Calculated properties

| compound | space group | method | average volume per atom [Å³ per atom] |
|---|---|---|---|
| MgZr2As2 | P4/mbm | r²SCAN | 19.4 |
| CsAgS3 | C2/c | GGA-PBEsol | 26.8 |
| Sc4CuAg5 | Cmmm | SG4 | 18.2 |
| Sc4C2F | R-3m | r²SCAN | 15.1 |